First-principles data

PBEsol gives the (11-20) surface of In3GaN3As (space group P3m1) (3.6 Å film) an ionization potential (IP) of 5.40 eV.
SCAN predicts that a neutral Y vacancy in LiYGa4 (space group No. 187) (36-atom supercell, elemental reference states) (remark: doubtful: it includes the strain energy of another functional's geometry) has a defect formation enthalpy ΔH_f of 3.11 eV.
PBE+D3(BJ) predicts that CdI2-type MgI2 (space group P-3m1) has a highest Γ-point phonon frequency of the simulation cell of 266.6 cm-1.
LDA gives the Y2ScInN4(11-20) surface (space group No. 166) (6.7-Å-thick slab) an ionization potential (IP) of 3.84 eV.